Relaxed structures from a DFT study of O on C's site at the single Shockley stacking fault (3,1) on (0001) in SiC (P63mc); 4H polytype

They can include metastable forms, forms that only their symmetry keeps from distorting, and reference structures, such as a clean host or a free molecule. Many lattices were held, and may come from another functional. Learned potentials proposed many of the starting structures, and made any amorphous part.

A periodic cell with the fault and a point defect at one site (143 C, 1 O and 144 Si atoms), relaxed in r2SCAN:
288
Lattice="9.2277 -5.3276 0 0 10.6552 0 -1.538 -0.8879 30.2142" pbc="T T T"
Si 0 10.655 -0.003
C 4.617 -2.666 1.883
C 7.69 -2.664 1.885
C 0 -0.001 1.885
C 3.076 -0.001 1.885
C 6.152 -0.001 1.886
C 1.537 2.664 1.885
C 4.611 2.661 1.884
C 7.689 2.663 1.885
C 0 5.33 1.883
C 3.076 5.327 1.886
C 6.151 5.326 1.885
C 1.539 7.991 1.885
Si 7.689 -4.44 2.512
Si 3.08 -1.779 2.508
Si 6.153 -1.776 2.513
Si 1.538 0.887 2.512
Si 4.613 0.886 2.513
Si 7.689 0.888 2.513
Si 6.148 3.549 2.507
Si 0 3.556 2.508
Si 3.074 3.551 2.513
Si 1.538 6.216 2.513
Si 4.614 6.214 2.513
Si 0 8.878 2.512
C 7.689 -4.44 4.393
C 3.082 -1.78 4.387
C 6.153 -1.776 4.397
C 1.538 0.888 4.393
C 4.613 0.885 4.397
C 7.688 0.888 4.397
C 6.145 3.547 4.386
C 0 3.559 4.387
C 3.074 3.552 4.397
C 1.539 6.216 4.397
C 4.614 6.213 4.397
C 0 8.878 4.393
Si 6.151 -3.552 5.034
Si 1.545 -0.893 5.019
Si 4.614 -0.89 5.029
Si 7.69 -0.887 5.029
Si -0.001 1.784 5.019
Si 3.076 1.775 5.034
Si 6.149 1.775 5.029
Si 1.536 4.441 5.029
Si 4.613 4.437 5.029
Si 7.681 4.434 5.019
Si -0.001 7.102 5.034
Si 3.077 7.103 5.029
C 6.158 -3.556 6.917
C 1.567 -0.906 6.893
C 4.618 -0.89 6.927
C 7.688 -0.883 6.927
C -0.001 1.81 6.893
C 3.068 1.771 6.917
C 6.147 1.772 6.927
C 1.538 4.444 6.927
C 4.608 4.437 6.927
C 7.659 4.422 6.893
C 0 7.111 6.917
C 3.079 7.1 6.927
Si 7.738 -4.468 7.544
Si 3.079 -1.779 7.535
Si 6.157 -1.786 7.539
Si 1.488 0.859 7.544
Si 4.602 0.888 7.54
Si 7.694 0.897 7.54
Si 3.07 3.542 7.54
Si 6.147 3.549 7.535
Si -0.001 3.556 7.535
Si 1.532 6.224 7.54
Si 4.624 6.215 7.539
Si -0.001 8.935 7.544
C 7.626 -4.404 9.444
C 3.071 -1.774 9.443
C 6.149 -1.773 9.443
Si -0.001 0 9.404
C 1.6 0.924 9.445
C 4.617 0.888 9.443
C 7.687 0.884 9.443
C -0.001 3.546 9.443
C 3.077 3.555 9.443
C 6.156 3.554 9.444
C 1.539 6.212 9.443
C 4.609 6.215 9.443
C -0.001 8.807 9.444
Si 4.614 -2.664 10.057
Si 7.682 -2.667 10.06
Si 3.077 0.007 10.06
Si 6.151 0 10.05
Si 1.544 2.661 10.06
Si 4.612 2.663 10.057
Si 7.695 2.659 10.06
Si 0 5.329 10.058
Si 3.075 5.327 10.05
Si 6.15 5.335 10.06
Si 1.532 7.986 10.06
C 4.616 -2.665 11.967
C 7.714 -2.687 11.972
C 3.042 -0.009 11.972
C 6.151 0 11.962
C 1.513 2.64 11.972
C 4.611 2.663 11.967
C 7.698 2.697 11.972
C 0 5.331 11.967
C 3.075 5.328 11.962
C 6.185 5.318 11.972
C 1.529 8.025 11.972
O 0 0 12.271
Si 7.656 -4.42 12.633
Si 3.083 -1.78 12.599
Si 6.153 -1.78 12.589
Si 1.571 0.907 12.633
Si 4.608 0.888 12.589
Si 7.692 0.892 12.589
Si 3.073 3.547 12.589
Si 6.144 3.547 12.599
Si 0 3.56 12.599
Si 1.535 6.22 12.589
Si 4.618 6.216 12.589
Si 0 8.84 12.633
C 7.691 -4.441 14.492
C 3.079 -1.777 14.487
C 6.153 -1.776 14.48
C 1.535 0.887 14.492
C 4.612 0.886 14.48
C 7.689 0.89 14.48
C 6.148 3.55 14.487
C 0 3.556 14.487
C 3.073 3.551 14.48
C 1.538 6.218 14.48
C 4.615 6.214 14.48
C 0 8.882 14.492
Si 6.144 -3.547 15.115
Si 1.546 -0.893 15.121
Si 4.616 -0.888 15.11
Si 7.688 -0.886 15.11
Si -0.001 1.786 15.121
Si 3.083 1.78 15.115
Si 6.15 1.774 15.11
Si 1.539 4.442 15.11
Si 4.611 4.44 15.11
Si 7.68 4.435 15.121
Si -0.001 7.095 15.115
Si 3.077 7.102 15.11
C 6.151 -3.552 16.996
C 1.537 -0.888 16.999
C 4.614 -0.888 16.995
C 7.689 -0.887 16.995
C -0.001 1.776 16.999
C 3.075 1.776 16.996
C 6.151 1.775 16.995
C 1.538 4.441 16.995
C 4.612 4.439 16.995
C 7.689 4.439 16.999
C -0.001 7.104 16.996
C 3.076 7.103 16.995
Si 4.613 -2.663 17.629
Si 7.688 -2.662 17.63
Si -0.001 0 17.632
Si 3.077 0 17.63
Si 6.151 0 17.63
Si 1.538 2.666 17.63
Si 4.614 2.664 17.629
Si 7.688 2.662 17.63
Si -0.001 5.327 17.629
Si 3.075 5.328 17.63
Si 6.149 5.327 17.63
Si 1.539 7.99 17.63
C 4.614 -2.664 19.517
C 7.689 -2.664 19.517
C 0 0 19.519
C 3.076 0 19.517
C 6.152 0 19.518
C 1.538 2.664 19.517
C 4.614 2.664 19.517
C 7.689 2.664 19.517
C 0 5.328 19.517
C 3.076 5.328 19.518
C 6.151 5.328 19.517
C 1.538 7.992 19.517
Si 6.151 -3.552 20.15
Si 4.614 -0.888 20.149
Si 7.69 -0.888 20.149
Si 3.076 1.776 20.15
Si 6.151 1.776 20.15
Si 1.538 4.44 20.15
Si 4.613 4.44 20.15
Si 0 7.104 20.15
Si 3.076 7.104 20.15
Si 1.538 -0.888 20.15
Si 0 1.777 20.15
Si 7.689 4.439 20.15
C 6.152 -3.552 22.037
C 1.538 -0.888 22.038
C 4.614 -0.888 22.037
C 7.69 -0.888 22.037
C 0 1.776 22.038
C 3.076 1.776 22.037
C 6.152 1.776 22.037
C 1.538 4.44 22.038
C 4.614 4.439 22.038
C 7.69 4.44 22.038
C 0 7.104 22.038
C 3.076 7.104 22.037
Si 4.614 -2.664 22.665
Si 7.689 -2.664 22.665
Si 0 0 22.665
Si 3.076 0 22.665
Si 6.152 0 22.665
Si 1.538 2.664 22.665
Si 4.614 2.664 22.665
Si 7.689 2.664 22.665
Si 0 5.328 22.665
Si 3.076 5.328 22.665
Si 6.151 5.327 22.665
Si 1.538 7.991 22.665
C 4.614 -2.664 24.547
C 7.69 -2.664 24.546
C 0 0 24.547
C 3.076 0 24.547
C 6.152 0 24.546
C 1.538 2.664 24.547
C 4.614 2.664 24.547
C 7.69 2.664 24.547
C 0 5.327 24.547
C 3.076 5.327 24.546
C 6.152 5.327 24.547
C 1.538 7.991 24.546
Si 7.69 -4.44 25.18
Si 3.076 -1.776 25.18
Si 6.152 -1.776 25.18
Si 1.538 0.888 25.181
Si 4.614 0.888 25.18
Si 7.69 0.888 25.18
Si 0 3.552 25.181
Si 3.076 3.552 25.18
Si 6.152 3.552 25.181
Si 1.538 6.215 25.18
Si 4.614 6.215 25.181
Si 0 8.879 25.18
C 7.69 -4.44 27.069
C 3.076 -1.776 27.069
C 6.152 -1.776 27.068
C 1.538 0.888 27.069
C 4.614 0.887 27.068
C 7.689 0.887 27.069
C 0 3.551 27.069
C 3.076 3.551 27.068
C 6.152 3.551 27.069
C 1.538 6.215 27.068
C 4.614 6.215 27.069
C 0 8.879 27.069
Si 4.614 -2.664 27.695
Si 7.689 -2.664 27.695
Si 0 -0.001 27.696
Si 3.076 -0.001 27.695
Si 6.151 -0.001 27.695
Si 1.538 2.664 27.695
Si 4.613 2.663 27.695
Si 7.69 2.663 27.696
Si 0 5.327 27.695
Si 3.076 5.327 27.695
Si 6.152 5.327 27.695
Si 1.538 7.991 27.695
C 4.614 -2.664 29.577
C 7.689 -2.664 29.577
C 0 -0.001 29.577
C 3.076 -0.001 29.577
C 6.151 -0.001 29.576
C 1.537 2.663 29.577
C 4.613 2.663 29.577
C 7.69 2.663 29.577
C 0 5.327 29.577
C 3.076 5.327 29.577
C 6.152 5.327 29.577
C 1.538 7.991 29.577
Si 3.077 -3.553 30.21
Si 6.151 -3.552 30.211
Si 1.538 -0.889 30.211
Si 4.614 -0.889 30.211
Si 0 1.776 30.211
Si 3.074 1.774 30.21
Si 6.151 1.775 30.21
Si -1.538 4.441 30.21
Si 1.538 4.439 30.211
Si 4.613 4.439 30.21
Si 0 7.103 30.211

A periodic cell with the fault and a point defect at one site (143 C, 1 O and 144 Si atoms), relaxed in r2SCAN:
288
Lattice="9.2277 -5.3276 0 0 10.6552 0 -1.538 -0.8879 30.2142" pbc="T T T"
Si 7.689 -2.665 -0.001
Si 3.075 -0.001 -0.001
Si 6.151 -0.001 0
Si 9.227 -0.001 -0.001
Si 1.537 2.663 0
Si 4.613 2.663 0
Si 7.689 2.663 -0.001
Si 3.075 5.326 0
Si 6.151 5.327 -0.001
Si 9.227 5.327 -0.001
Si 1.537 7.991 -0.001
Si 4.613 7.991 -0.001
C 4.61 -2.666 1.895
C 7.687 -2.666 1.895
C -0.003 -0.002 1.895
C 3.073 -0.002 1.895
C 6.148 -0.002 1.896
C 1.535 2.661 1.895
C 4.611 2.662 1.895
C 7.687 2.662 1.894
C -0.003 5.325 1.895
C 3.073 5.325 1.896
C 6.149 5.326 1.894
C 1.535 7.989 1.894
Si 7.686 -4.442 2.516
Si 3.072 -1.778 2.517
Si 6.148 -1.779 2.516
Si 1.535 0.886 2.517
Si 4.609 0.886 2.518
Si 7.687 0.886 2.516
Si -0.003 3.549 2.517
Si 3.072 3.548 2.518
Si 6.149 3.55 2.516
Si 1.534 6.213 2.516
Si 4.611 6.213 2.516
Si -0.003 8.877 2.516
C 7.685 -4.443 4.406
C 3.07 -1.779 4.407
C 6.146 -1.78 4.405
C 1.532 0.884 4.408
C 4.607 0.885 4.408
C 7.685 0.885 4.405
C -0.005 3.548 4.407
C 3.07 3.546 4.408
C 6.147 3.548 4.405
C 1.532 6.212 4.405
C 4.609 6.212 4.405
C -0.005 8.876 4.406
Si 6.146 -3.556 5.034
Si 1.532 -0.891 5.036
Si 4.609 -0.892 5.035
Si 7.683 -0.891 5.033
Si -0.005 1.772 5.036
Si 3.067 1.77 5.041
Si 6.145 1.772 5.034
Si 1.533 4.437 5.035
Si 4.608 4.436 5.034
Si 7.684 4.436 5.032
Si -0.006 7.1 5.034
Si 3.07 7.099 5.033
C 6.145 -3.557 6.932
C 1.53 -0.893 6.934
C 4.608 -0.893 6.929
C 7.681 -0.891 6.926
C -0.008 1.771 6.934
C 3.062 1.767 6.943
C 6.143 1.771 6.927
C 1.531 4.436 6.929
C 4.606 4.434 6.927
C 7.684 4.436 6.927
C -0.007 7.1 6.932
C 3.069 7.097 6.926
Si 7.681 -4.445 7.547
Si 3.072 -1.784 7.548
Si 6.144 3.547 7.545
Si -0.008 3.552 7.548
Si -0.009 8.874 7.546
Si 6.145 -1.779 7.553
Si 1.522 0.878 7.565
Si 4.607 0.881 7.557
Si 7.68 0.883 7.551
Si 3.067 3.548 7.557
Si 1.533 6.21 7.554
Si 4.605 6.209 7.552
C 3.071 -1.784 9.431
C 6.146 -1.781 9.441
C 4.603 0.882 9.44
C 7.68 0.881 9.437
C 3.065 3.545 9.44
C 6.145 3.547 9.428
C -0.009 3.551 9.431
C 1.53 6.212 9.441
C 4.604 6.21 9.437
C 7.678 -4.447 9.452
C 1.507 0.87 9.489
C -0.012 8.872 9.451
Si -0.039 -0.023 10.028
Si 4.608 -2.67 10.074
Si 7.687 -2.66 10.065
Si 3.073 -0.016 10.078
Si 6.143 -0.005 10.085
Si 7.669 2.649 10.067
Si 1.523 2.669 10.078
Si 4.609 2.661 10.071
Si -0.008 5.325 10.074
Si 3.068 5.322 10.085
Si 6.129 5.316 10.067
Si 1.54 7.986 10.064
O -0.261 -0.151 11.84
C 3.112 -0.044 11.939
C 1.518 2.716 11.939
C 4.638 2.678 11.945
C 4.614 -2.666 11.965
C 7.71 -2.692 11.955
C 6.159 -0.004 11.97
C 7.677 2.655 11.959
C -0.002 5.328 11.965
C 3.076 5.335 11.97
C 6.139 5.321 11.959
C 1.523 8.023 11.955
Si 7.617 -4.43 12.591
Si 3.08 -1.774 12.597
Si 6.149 -1.776 12.594
Si 4.59 0.919 12.628
Si 7.686 0.874 12.596
Si 3.091 3.515 12.628
Si 6.143 3.546 12.596
Si 0.004 3.554 12.597
Si 1.537 6.213 12.594
Si 4.6 6.219 12.596
Si -0.028 8.812 12.591
Si 2.067 1.193 12.827
C 7.711 -4.451 14.444
C 0 8.903 14.444
C 3.081 -1.768 14.479
C 6.165 -1.778 14.474
C 4.656 0.876 14.506
C 7.703 0.893 14.477
C 0.009 3.552 14.479
C 3.086 3.594 14.506
C 6.154 3.553 14.481
C 1.542 6.229 14.474
C 4.625 6.225 14.477
C 1.52 0.878 14.555
Si 6.16 -3.547 15.091
Si 1.54 -0.882 15.112
Si 4.633 -0.884 15.113
Si 7.697 -0.883 15.106
Si 0.006 1.775 15.112
Si 3.101 1.79 15.054
Si 6.167 1.771 15.119
Si 7.691 4.44 15.103
Si 1.551 4.454 15.113
Si 4.617 4.455 15.119
Si 0.008 7.109 15.091
Si 3.083 7.108 15.106
C 6.168 -3.549 16.982
C 1.547 -0.888 16.994
C 4.622 -0.888 16.996
C 7.697 -0.881 16.991
C 0.004 1.784 16.994
C 3.096 1.787 16.987
C 6.166 1.786 17.001
C 1.542 4.447 16.996
C 4.629 4.447 17.001
C 7.702 4.447 16.985
C 0.01 7.117 16.982
C 3.085 7.107 16.991
Si 4.623 -2.661 17.619
Si 7.701 -2.656 17.623
Si 0.012 0.007 17.616
Si 3.087 0.013 17.615
Si 6.158 0.007 17.62
Si 1.555 2.667 17.615
Si 4.622 2.669 17.625
Si 7.699 2.672 17.623
Si 0.007 5.334 17.619
Si 3.085 5.33 17.62
Si 6.163 5.332 17.623
Si 1.55 7.997 17.623
C 4.623 -2.662 19.514
C 7.696 -2.658 19.516
C 0.008 0.005 19.513
C 3.084 0.005 19.513
C 6.159 0.006 19.515
C 1.546 2.669 19.513
C 4.624 2.67 19.52
C 7.701 2.671 19.516
C 0.006 5.336 19.514
C 3.084 5.332 19.515
C 6.163 5.334 19.516
C 1.546 7.995 19.516
Si 6.16 -3.547 20.145
Si 1.547 -0.883 20.141
Si 4.62 -0.883 20.14
Si 7.696 -0.882 20.142
Si 0.009 1.781 20.141
Si 3.084 1.781 20.141
Si 6.16 1.782 20.143
Si 1.545 4.444 20.14
Si 4.623 4.444 20.143
Si 7.699 4.446 20.144
Si 0.008 7.109 20.145
Si 3.084 7.107 20.142
C 6.158 -3.548 22.039
C 1.544 -0.884 22.037
C 4.62 -0.885 22.036
C 7.696 -0.884 22.037
C 0.006 1.78 22.037
C 3.082 1.78 22.038
C 6.159 1.78 22.038
C 1.544 4.444 22.036
C 4.62 4.444 22.038
C 7.696 4.444 22.039
C 0.006 7.107 22.039
C 3.082 7.107 22.037
Si 4.62 -2.66 22.66
Si 7.696 -2.66 22.66
Si 0.006 0.004 22.66
Si 3.082 0.004 22.659
Si 6.157 0.003 22.659
Si 1.544 2.667 22.659
Si 4.62 2.667 22.66
Si 7.696 2.667 22.661
Si 0.006 5.331 22.66
Si 3.081 5.331 22.66
Si 6.157 5.331 22.661
Si 1.544 7.995 22.66
C 4.618 -2.661 24.549
C 7.694 -2.661 24.549
C 0.004 0.003 24.549
C 3.08 0.002 24.549
C 6.156 0.002 24.549
C 1.542 2.666 24.549
C 4.618 2.666 24.549
C 7.694 2.666 24.55
C 0.004 5.33 24.549
C 3.08 5.33 24.549
C 6.156 5.33 24.55
C 1.542 7.994 24.549
Si 7.694 -4.437 25.178
Si 3.079 -1.774 25.178
Si 6.155 -1.774 25.178
Si 1.542 0.89 25.178
Si 4.617 0.89 25.178
Si 7.693 0.89 25.178
Si 0.004 3.554 25.178
Si 3.079 3.554 25.178
Si 6.155 3.554 25.178
Si 1.541 6.218 25.178
Si 4.617 6.218 25.178
Si 0.004 8.882 25.178
C 7.691 -4.439 27.074
C 3.077 -1.775 27.074
C 6.153 -1.775 27.074
C 1.54 0.889 27.074
C 4.615 0.889 27.074
C 7.691 0.889 27.074
C 0.002 3.552 27.074
C 3.077 3.553 27.074
C 6.153 3.553 27.074
C 1.539 6.217 27.074
C 4.615 6.216 27.074
C 0.002 8.88 27.074
Si 4.615 -2.663 27.695
Si 7.691 -2.663 27.695
Si 0.001 0.001 27.695
Si 3.077 0.001 27.695
Si 6.153 0 27.695
Si 1.539 2.664 27.695
Si 4.615 2.664 27.695
Si 7.691 2.665 27.695
Si 0.001 5.328 27.695
Si 3.077 5.328 27.695
Si 6.153 5.328 27.695
Si 1.539 7.992 27.695
C 4.613 -2.664 29.585
C 7.689 -2.665 29.585
C -0.001 -0.001 29.585
C 3.075 -0.001 29.585
C 6.151 -0.001 29.585
C 1.537 2.663 29.585
C 4.613 2.663 29.585
C 7.689 2.663 29.585
C -0.001 5.327 29.585
C 3.075 5.327 29.585
C 6.151 5.327 29.584
C 1.537 7.991 29.585

A periodic cell with the fault and a point defect at one site (143 C, 1 O and 144 Si atoms), relaxed in r2SCAN:
288
Lattice="9.2277 -5.3276 0 0 10.6552 0 -1.538 -0.8879 30.2142" pbc="T T T"
Si 7.689 -2.672 -0.002
Si 3.075 -0.008 -0.002
Si 6.15 -0.008 -0.002
Si 1.537 2.656 -0.002
Si 4.613 2.655 -0.002
Si 7.689 2.656 -0.002
Si -0.001 5.32 -0.002
Si 3.076 5.319 -0.003
Si 6.151 5.32 -0.002
Si 1.538 7.983 -0.002
Si 4.613 7.983 -0.002
Si -0.001 10.647 -0.002
C 4.613 -2.678 1.891
C 7.688 -2.677 1.891
C -0.001 -0.013 1.891
C 3.075 -0.014 1.892
C 6.149 -0.014 1.891
C 4.612 2.65 1.892
C 1.537 2.651 1.891
C 7.688 2.65 1.891
C -0.001 5.315 1.891
C 3.077 5.313 1.89
C 6.151 5.314 1.892
C 1.537 7.978 1.891
Si 7.688 -4.453 2.513
Si 3.075 -1.791 2.514
Si 6.15 -1.791 2.515
Si 1.537 0.874 2.513
Si 4.612 0.874 2.515
Si 7.686 0.873 2.511
Si -0.001 3.538 2.513
Si 3.075 3.537 2.515
Si 6.15 3.537 2.514
Si 1.539 6.2 2.511
Si 4.613 6.201 2.515
Si -0.001 8.865 2.512
C 7.689 -4.458 4.4
C 3.076 -1.795 4.401
C 6.149 -1.796 4.403
C 1.536 0.87 4.4
C 4.611 0.869 4.404
C 7.683 0.867 4.396
C -0.001 3.533 4.4
C 3.076 3.531 4.403
C 6.149 3.533 4.401
C 1.541 6.194 4.396
C 4.613 6.197 4.404
C -0.002 8.858 4.399
Si 6.151 -3.572 5.034
Si 1.539 -0.907 5.026
Si 4.613 -0.907 5.035
Si 7.687 -0.909 5.029
Si -0.001 1.757 5.029
Si 3.073 1.755 5.035
Si 6.148 1.757 5.034
Si 1.538 4.419 5.029
Si 4.612 4.421 5.035
Si 7.686 4.421 5.026
Si -0.002 7.073 5.016
Si 3.076 7.084 5.034
C 6.153 -3.576 6.931
C 1.537 -0.913 6.918
C 4.613 -0.909 6.929
C 7.686 -0.916 6.921
C -0.002 1.755 6.923
C 3.071 1.751 6.932
C 6.146 1.754 6.931
C 1.539 4.412 6.921
C 4.612 4.419 6.929
C 7.688 4.415 6.917
C -0.002 7.054 6.897
C 3.078 7.082 6.931
Si 7.693 -4.463 7.546
Si 1.53 0.864 7.548
Si 7.685 0.856 7.541
Si -0.001 3.531 7.547
Si 1.54 6.184 7.542
Si -0.001 8.823 7.494
Si 3.076 -1.795 7.552
Si 6.15 -1.799 7.552
Si 4.607 0.865 7.561
Si 3.075 3.529 7.553
Si 6.149 3.533 7.552
Si 4.617 6.193 7.56
C -0.001 8.786 9.349
C 7.712 -4.469 9.449
C 3.074 -1.789 9.442
C 6.151 -1.801 9.437
C 7.679 0.85 9.429
C -0.001 3.535 9.433
C 3.074 3.527 9.438
C 6.152 3.538 9.442
C 1.546 6.178 9.429
C 1.51 0.857 9.453
C 4.597 0.868 9.452
C 4.628 6.195 9.451
Si -0.005 -0.123 9.936
Si 7.678 2.619 10.042
Si 1.547 7.949 10.041
Si 4.613 -2.677 10.077
Si 7.697 -2.674 10.076
Si 3.047 -0.011 10.098
Si 6.136 -0.024 10.074
Si 1.53 2.654 10.078
Si 4.612 2.65 10.077
Si -0.001 5.31 10.069
Si 3.09 5.305 10.074
Si 6.178 5.317 10.098
O -0.035 -0.529 11.57
C 7.663 2.613 11.942
C 1.558 7.948 11.94
C 4.605 -2.643 11.969
C 7.68 -2.584 11.959
C 2.958 0.04 11.996
C 6.103 0.007 11.967
C 4.621 2.684 11.969
C 1.552 2.75 11.961
C 3.124 5.34 11.967
C -0.001 5.351 11.963
C 6.267 5.366 11.996
Si -0.005 8.73 12.513
Si 3.051 -1.754 12.591
Si 6.131 -1.754 12.594
Si 4.558 0.909 12.598
Si 7.658 0.868 12.586
Si 0.001 3.594 12.589
Si 3.098 3.578 12.594
Si 6.175 3.572 12.591
Si 1.567 6.199 12.584
Si 4.669 6.237 12.598
Si 7.847 -4.292 12.696
Si 1.389 1.046 12.704
C 0 8.928 14.399
C 3.07 -1.758 14.477
C 6.147 -1.754 14.484
C 4.608 0.909 14.485
C 7.686 0.903 14.473
C 0.001 3.57 14.484
C 3.083 3.575 14.485
C 6.159 3.569 14.478
C 1.542 6.232 14.472
C 4.622 6.237 14.485
C 7.68 -4.399 14.554
C 1.554 0.932 14.56
Si 6.143 -3.524 15.129
Si 1.54 -0.857 15.097
Si 4.608 -0.867 15.107
Si 7.688 -0.871 15.109
Si 3.089 1.806 15.132
Si 6.15 1.794 15.103
Si 1.541 4.458 15.108
Si 4.621 4.461 15.107
Si 7.689 4.469 15.098
Si 0 7.128 15.076
Si 3.079 7.122 15.102
Si 0.002 1.803 15.15
C 6.146 -3.523 17.014
C 1.533 -0.87 16.988
C 4.61 -0.867 16.995
C 7.689 -0.866 16.996
C 0.001 1.807 17.027
C 3.085 1.806 17.016
C 6.153 1.796 16.993
C 1.54 4.462 16.996
C 4.619 4.461 16.996
C 7.696 4.459 16.988
C 0 7.132 16.972
C 3.076 7.124 16.992
Si 4.609 -2.641 17.632
Si 7.687 -2.639 17.639
Si 0.001 0.022 17.628
Si 3.074 0.023 17.624
Si 6.15 0.021 17.624
Si 1.543 2.689 17.639
Si 4.621 2.687 17.634
Si 7.691 2.685 17.619
Si 3.079 5.349 17.624
Si 0.001 5.352 17.616
Si 6.156 5.35 17.624
Si 1.538 8.012 17.618
C 4.611 -2.646 19.523
C 7.689 -2.644 19.528
C 0.001 0.017 19.52
C 3.074 0.017 19.518
C 6.151 0.017 19.518
C 1.541 2.684 19.528
C 4.619 2.682 19.524
C 7.692 2.68 19.514
C 0.001 5.348 19.512
C 3.078 5.345 19.518
C 6.155 5.344 19.518
C 1.537 8.007 19.514
Si 6.151 -3.535 20.149
Si 1.538 -0.873 20.146
Si 4.613 -0.871 20.148
Si 7.69 -0.869 20.148
Si 0.001 1.793 20.15
Si 3.078 1.792 20.149
Si 6.154 1.792 20.147
Si 1.539 4.459 20.147
Si 4.617 4.457 20.148
Si 7.691 4.455 20.147
Si 0.001 7.12 20.145
Si 3.075 7.12 20.147
C 6.152 -3.541 22.041
C 1.539 -0.878 22.04
C 4.614 -0.876 22.041
C 7.691 -0.875 22.04
C 0 1.786 22.042
C 3.077 1.786 22.041
C 6.154 1.787 22.04
C 7.69 4.45 22.04
C 1.538 4.452 22.04
C 4.614 4.452 22.041
C 0 7.115 22.038
C 3.075 7.115 22.04
Si 4.614 -2.654 22.663
Si 7.69 -2.653 22.663
Si 0 0.01 22.663
Si 3.076 0.01 22.664
Si 6.153 0.011 22.664
Si 1.539 2.674 22.663
Si 4.615 2.674 22.663
Si 7.691 2.674 22.664
Si 0.001 5.339 22.664
Si 3.076 5.338 22.664
Si 6.152 5.338 22.664
Si 1.538 8.002 22.663
C 4.614 -2.659 24.551
C 7.69 -2.659 24.55
C 0 0.005 24.55
C 3.076 0.005 24.551
C 6.152 0.005 24.551
C 1.538 2.669 24.55
C 4.614 2.669 24.55
C 7.69 2.669 24.551
C 0 5.333 24.551
C 3.076 5.333 24.55
C 6.152 5.332 24.551
C 1.538 7.996 24.55
Si 7.69 -4.436 25.18
Si 3.076 -1.772 25.18
Si 6.152 -1.772 25.18
Si 1.538 0.892 25.18
Si 4.614 0.892 25.18
Si 7.69 0.892 25.18
Si 0 3.556 25.18
Si 3.076 3.556 25.18
Si 6.152 3.556 25.18
Si 1.538 6.22 25.18
Si 4.614 6.219 25.18
Si 0 8.883 25.18
C 7.689 -4.441 27.073
C 3.076 -1.777 27.073
C 6.152 -1.777 27.073
C 1.538 0.887 27.073
C 4.613 0.887 27.073
C 7.689 0.887 27.074
C 0 3.551 27.073
C 3.076 3.551 27.073
C 6.152 3.551 27.074
C 1.538 6.214 27.074
C 4.614 6.214 27.073
C 0 8.878 27.074
Si 4.613 -2.666 27.695
Si 7.689 -2.666 27.696
Si 0 -0.002 27.696
Si 3.075 -0.002 27.695
Si 6.151 -0.002 27.696
Si 1.538 2.662 27.695
Si 4.613 2.662 27.695
Si 7.689 2.662 27.696
Si 0 5.326 27.696
Si 3.076 5.326 27.695
Si 6.152 5.326 27.696
Si 1.538 7.99 27.696
C 4.613 -2.671 29.582
C 7.689 -2.671 29.583
C 0 -0.007 29.583
C 3.075 -0.007 29.582
C 6.151 -0.007 29.583
C 1.538 2.656 29.582
C 4.613 2.657 29.583
C 7.689 2.657 29.583
C 0 5.32 29.583
C 3.076 5.32 29.582
C 6.151 5.321 29.583
C 1.538 7.984 29.583
